Computed values

r2SCAN meta-GGA gives a Zn atom (bonded to 4 O; 3.67 Å from the defect) at interstitial H (charge -1; as H on metal; nearest metals Zn at 1.7 Å, Ga at 2.0 Å, Zn at 2.0 Å, Ga at 3.1 Å and Zn at 3.2 Å) in amorphous In-Ga-Zn-O (In:Ga:Zn = 2:1:2) (remark: not checked against measurements; a learned potential made the glass; usually not the lowest form at this charge; without the cell's charged background, about 0.2 eV higher per unit of positive charge; with the core hole its sign may differ) a Zn 1s binding energy shift in the initial-state approximation, relative to the Zn mean in the pristine film of 0.23 eV and a Zn 1s BE shift (initial state only, same atom, defective minus pristine) of 0.07 eV.

r2SCAN meta-GGA predicts that a Zn atom (bonded to 4 O; 2.70 Å from the defect) at interstitial H (charge -1; as a hydroxyl; nearest metals Zn at 2.6 Å, Zn at 2.7 Å, Zn at 2.9 Å, Ga at 3.0 Å and In at 3.2 Å) in amorphous In-Ga-Zn-O (In:Ga:Zn = 1:3:6) (remark: not checked against measurements; a learned potential made the glass; it may ionize in a larger cell; metals trap two of the electrons, and in HSE06 such forms are almost never as stable as charge +1; without the cell's charged background, about 0.2 eV higher per unit of positive charge; with the core hole its sign may differ) has a Zn 1s binding energy shift in the initial-state approximation, relative to the Zn mean in the pristine film of 0.39 eV and a Zn 1s BE shift (initial state only, same atom, defective minus pristine) of 0.13 eV.

r2SCAN meta-GGA predicts that a Zn atom (neighbours O at 1.92, 1.97 and 2.01 Å; H at 1.63 Å; nearest metal Zn at 2.93 Å; 1.63 Å from the defect) at an O vacancy holding one H (charge -1; as H on metal; the missing O was bonded to 4 Zn; nearest metals Zn at 1.9 Å, Zn at 2.0 Å, Zn at 2.1 Å, Zn at 2.2 Å and Zn at 3.4 Å) in amorphous gallium-zinc oxide (1:5 Ga:Zn) (remark: not checked against measurements; a learned potential made the glass; it may ionize in a larger cell; metals trap two of the electrons, and in HSE06 such forms are almost never as stable as charge +1; without the cell's charged background, about 0.2 eV higher per unit of positive charge; with the core hole its sign may differ) has a Zn 1s binding energy shift in the initial-state approximation, relative to the Zn mean in the pristine film of 0.12 eV and a Zn 1s BE shift (initial state only, same atom, defective minus pristine) of 0.42 eV.

r2SCAN meta-GGA gives a Zn atom (bonded to 4 O; 3.94 Å from the defect) at an O vacancy (charge 0; the missing O was bonded to 1 In and 3 Zn; nearest metals Zn at 1.5 Å, Zn at 1.7 Å, Zn at 1.8 Å, In at 2.8 Å and In at 2.9 Å) in amorphous indium-zinc oxide (1:2 In:Zn) (remark: not checked against measurements; a learned potential made the glass; with the core hole its sign may differ) a Zn 1s binding energy shift in the initial-state approximation, relative to the Zn mean in the pristine film of 0.49 eV and a Zn 1s BE shift (initial state only, same atom, defective minus pristine) of 0.04 eV.

r2SCAN meta-GGA gives a Zn atom (bonded to 5 O; to 4 O without the defect; 2.55 Å from the defect) at an O vacancy (charge +2; the missing O was bonded to 4 Zn; nearest metals Zn at 1.8 Å, Zn at 2.1 Å, Zn at 2.4 Å, Zn at 2.5 Å and Ga at 3.0 Å) in amorphous Ga-Zn oxide (Ga:Zn = 1:1) (remark: not checked against measurements; a learned potential made the glass; without the cell's charged background, about 0.2 eV higher per unit of positive charge; with the core hole its sign may differ) a Zn 1s binding energy shift in the initial-state approximation, relative to the Zn mean in the pristine film of 0.00 eV and a Zn 1s BE shift (initial state only, same atom, defective minus pristine) of 0.30 eV.

r2SCAN meta-GGA gives a Zn atom (with a share of the trapped electrons; neighbours O at 1.97, 2.00 and 2.10 Å; nearest metal In at 2.54 Å; 1.42 Å from the defect) at an O vacancy (charge 0; the missing O was bonded to 2 In, 1 Ga and 1 Zn; nearest metals Zn at 1.4 Å, In at 1.8 Å, In at 2.3 Å, Ga at 2.7 Å and Ga at 3.8 Å) in amorphous In-Ga-Zn-O (In:Ga:Zn = 2:3:1) (remark: not checked against measurements; a learned potential made the glass; with the core hole its sign may differ) a Zn 1s binding energy shift in the initial-state approximation, relative to the Zn mean in the pristine film of 0.98 eV and a Zn 1s BE shift (initial state only, same atom, defective minus pristine) of 0.47 eV.

r2SCAN meta-GGA predicts that a Zn atom (bonded to 4 O; to 5 O without the defect; 3.19 Å from the defect) at an O vacancy holding one H (charge +1; as H on metal; the missing O was bonded to 1 In and 2 Ga; nearest metals Ga at 1.6 Å, Ga at 2.8 Å, In at 2.8 Å, In at 2.9 Å and Zn at 3.2 Å) in amorphous In-Ga-Zn oxide (In:Ga:Zn = 1:2:1) (remark: not checked against measurements; a learned potential made the glass; without the cell's charged background, about 0.2 eV higher per unit of positive charge; with the core hole its sign may differ) has a Zn 1s binding energy shift in the initial-state approximation, relative to the Zn mean in the pristine film of 0.02 eV and a Zn 1s BE shift (initial state only, same atom, defective minus pristine) of 0.16 eV.

r2SCAN meta-GGA predicts that a Zn atom (bonded to 3 O; 3.52 Å from the defect) at interstitial H (charge -1; as a hydroxyl; nearest metals Zn at 2.3 Å, Zn at 2.4 Å, Zn at 2.4 Å, Zn at 2.7 Å and Ga at 2.9 Å) in amorphous gallium-zinc oxide (1:2 Ga:Zn) (remark: not checked against measurements; a learned potential made the glass; it may ionize in a larger cell; metals trap two of the electrons, and in HSE06 such forms are almost never as stable as charge +1; includes a lasting rearrangement of the glass; without the cell's charged background, about 0.2 eV higher per unit of positive charge; with the core hole its sign may differ) has a Zn 1s binding energy shift in the initial-state approximation, relative to the Zn mean in the pristine film of 0.48 eV and a Zn 1s BE shift (initial state only, same atom, defective minus pristine) of 0.13 eV.

r2SCAN meta-GGA predicts that a Zn atom (bonded to 4 O; 3.63 Å from the defect) at an O vacancy holding two H (charge 0; as two H on metals; the missing O was bonded to 4 In; nearest metals In at 1.7 Å, In at 2.4 Å, In at 2.4 Å, In at 2.8 Å and Zn at 3.7 Å) in amorphous indium-zinc oxide (2:1 In:Zn) (remark: not checked against measurements; a learned potential made the glass; includes a lasting rearrangement of the glass; with the core hole its sign may differ) has a Zn 1s binding energy shift in the initial-state approximation, relative to the Zn mean in the pristine film of 0.27 eV and a Zn 1s BE shift (initial state only, same atom, defective minus pristine) of 0.24 eV.

r2SCAN meta-GGA predicts that a Zn atom (bonded to 4 O; 2.30 Å from the defect) at interstitial H (charge +1; as a hydroxyl; nearest metals Zn at 2.3 Å, In at 2.4 Å, In at 2.4 Å, In at 2.6 Å and In at 3.7 Å) in amorphous indium-zinc oxide (5:1 In:Zn) (remark: not checked against measurements; a learned potential made the glass; without the cell's charged background, about 0.2 eV higher per unit of positive charge; with the core hole its sign may differ) has a Zn 1s binding energy shift in the initial-state approximation, relative to the Zn mean in the pristine film of -0.04 eV and a Zn 1s BE shift (initial state only, same atom, defective minus pristine) of 0.24 eV.

r2SCAN meta-GGA predicts that a Zn atom (bonded to 4 O; 3.25 Å from the defect) at an O vacancy with one H 3.3 Å away (charge -1; as H on metal; the missing O was bonded to 2 Ga and 1 Zn; the metals nearest to the vacant site are Ga at 1.6 Å, In at 2.0 Å, Ga at 2.2 Å, Zn at 3.3 Å and In at 3.7 Å) in amorphous In-Ga-Zn-O (In:Ga:Zn = 10:1:1) (remark: not checked against measurements; a learned potential made the glass; it may ionize in a larger cell; metals trap two of the electrons, and in HSE06 such forms are almost never as stable as charge +1; includes a lasting rearrangement of the glass; without the cell's charged background, about 0.2 eV higher per unit of positive charge; with the core hole its sign may differ) has a Zn 1s binding energy shift in the initial-state approximation, relative to the Zn mean in the pristine film of 0.25 eV and a Zn 1s BE shift (initial state only, same atom, defective minus pristine) of -0.15 eV.

r2SCAN meta-GGA gives a Zn atom (bonded to 5 O; to 4 O without the defect; 3.83 Å from the defect) at an O vacancy (charge +2; the missing O was bonded to 2 In and 2 Zn; nearest metals Zn at 2.3 Å, Zn at 2.4 Å, In at 2.4 Å, In at 2.7 Å and Zn at 2.9 Å) in amorphous In-Zn oxide (In:Zn = 1:5) (remark: not checked against measurements; a learned potential made the glass; without the cell's charged background, about 0.2 eV higher per unit of positive charge; with the core hole its sign may differ) a Zn 1s binding energy shift in the initial-state approximation, relative to the Zn mean in the pristine film of -0.11 eV and a Zn 1s BE shift (initial state only, same atom, defective minus pristine) of -0.21 eV.

r2SCAN meta-GGA gives a Zn atom (bonded to 4 O; 3.05 Å from the defect) at interstitial H (charge -1; as a hydroxyl; nearest metals Zn at 2.4 Å, Zn at 2.4 Å, Zn at 2.7 Å, Zn at 2.8 Å and Zn at 2.9 Å) in amorphous indium-zinc oxide (1:3 In:Zn) (remark: not checked against measurements; a learned potential made the glass; it may ionize in a larger cell; metals trap two of the electrons, and in HSE06 such forms are almost never as stable as charge +1; includes a lasting rearrangement of the glass; without the cell's charged background, about 0.2 eV higher per unit of positive charge; with the core hole its sign may differ) a Zn 1s binding energy shift in the initial-state approximation, relative to the Zn mean in the pristine film of 0.09 eV and a Zn 1s BE shift (initial state only, same atom, defective minus pristine) of -0.29 eV.

r2SCAN meta-GGA gives a Zn atom (bonded to 3 O; to 4 O without the defect; 3.60 Å from the defect) at interstitial H (charge -1; as a hydroxyl; nearest metals Zn at 2.3 Å, In at 2.5 Å, Ga at 2.8 Å, In at 3.0 Å and Zn at 3.2 Å) in amorphous In-Ga-Zn-O (In:Ga:Zn = 5:1:6) (remark: not checked against measurements; a learned potential made the glass; it may ionize in a larger cell; metals trap two of the electrons, and in HSE06 such forms are almost never as stable as charge +1; includes a lasting rearrangement of the glass; without the cell's charged background, about 0.2 eV higher per unit of positive charge; with the core hole its sign may differ) a Zn 1s binding energy shift in the initial-state approximation, relative to the Zn mean in the pristine film of 0.71 eV and a Zn 1s BE shift (initial state only, same atom, defective minus pristine) of 0.38 eV.

r2SCAN meta-GGA gives a Zn atom (with a share of the trapped electrons; neighbours O at 2.05, 2.08 and 2.13 Å; nearest metal Ga at 2.60 Å; 1.84 Å from the defect) at an O vacancy (charge 0; the missing O was bonded to 2 Ga and 1 Zn; nearest metals Ga at 1.3 Å, Zn at 1.8 Å, Ga at 2.4 Å, Ga at 2.9 Å and Zn at 3.5 Å) in amorphous gallium-zinc oxide (5:1 Ga:Zn) (remark: not checked against measurements; a learned potential made the glass; with the core hole its sign may differ) a Zn 1s binding energy shift in the initial-state approximation, relative to the Zn mean in the pristine film of 0.27 eV and a Zn 1s BE shift (initial state only, same atom, defective minus pristine) of 0.58 eV.

r2SCAN meta-GGA gives a Zn atom (bonded to 4 O; 3.47 Å from the defect) at an O vacancy holding one H (charge +1; as H on metal; the missing O was bonded to 2 Ga and 2 Zn; nearest metals Ga at 1.8 Å, Ga at 1.9 Å, Zn at 2.5 Å, Zn at 2.7 Å and Zn at 3.3 Å) in amorphous In-Ga-Zn-O (In:Ga:Zn = 1:1:4) (remark: not checked against measurements; a learned potential made the glass; includes a lasting rearrangement of the glass; without the cell's charged background, about 0.2 eV higher per unit of positive charge; with the core hole its sign may differ) a Zn 1s binding energy shift in the initial-state approximation, relative to the Zn mean in the pristine film of 0.11 eV and a Zn 1s BE shift (initial state only, same atom, defective minus pristine) of -0.02 eV.

r2SCAN meta-GGA predicts that a Zn atom (bonded to 4 O; 3.20 Å from the defect) at interstitial H (charge -1; as H on metal; nearest metals In at 1.8 Å, In at 1.9 Å, In at 2.7 Å, In at 3.0 Å and Zn at 3.2 Å) in amorphous In-Ga-Zn-O (In:Ga:Zn = 3:2:1) (remark: not checked against measurements; a learned potential made the glass; usually not the lowest form at this charge; without the cell's charged background, about 0.2 eV higher per unit of positive charge; with the core hole its sign may differ) has a Zn 1s binding energy shift in the initial-state approximation, relative to the Zn mean in the pristine film of -0.40 eV and a Zn 1s BE shift (initial state only, same atom, defective minus pristine) of -0.22 eV.

r2SCAN meta-GGA predicts that a Zn atom (bonded to 5 O; 3.58 Å from the defect) at interstitial H (charge -1; as a hydroxyl; nearest metals Zn at 2.4 Å, Ga at 2.5 Å, Ga at 2.5 Å, Ga at 2.6 Å and Zn at 3.3 Å) in amorphous In-Ga-Zn-O (In:Ga:Zn = 2:1:3) (remark: not checked against measurements; a learned potential made the glass; metals trap two of the electrons, and in HSE06 such forms are almost never as stable as charge +1; includes a lasting rearrangement of the glass; without the cell's charged background, about 0.2 eV higher per unit of positive charge; with the core hole its sign may differ) has a Zn 1s binding energy shift in the initial-state approximation, relative to the Zn mean in the pristine film of -0.39 eV and a Zn 1s BE shift (initial state only, same atom, defective minus pristine) of 0.19 eV.

r2SCAN meta-GGA predicts that a Zn atom (bonded to 4 O; 3.88 Å from the defect) at an O vacancy holding one H (charge -1; as H on metal; the missing O was bonded to 1 In, 2 Ga and 1 Zn; nearest metals Ga at 1.6 Å, Ga at 1.6 Å, Zn at 2.1 Å, In at 2.1 Å and In at 3.7 Å) in amorphous In-Ga-Zn-O (In:Ga:Zn = 2:1:1) (remark: not checked against measurements; a learned potential made the glass; it may ionize in a larger cell; metals trap two of the electrons, and in HSE06 such forms are almost never as stable as charge +1; without the cell's charged background, about 0.2 eV higher per unit of positive charge; with the core hole its sign may differ) has a Zn 1s binding energy shift in the initial-state approximation, relative to the Zn mean in the pristine film of 0.07 eV and a Zn 1s BE shift (initial state only, same atom, defective minus pristine) of -0.25 eV.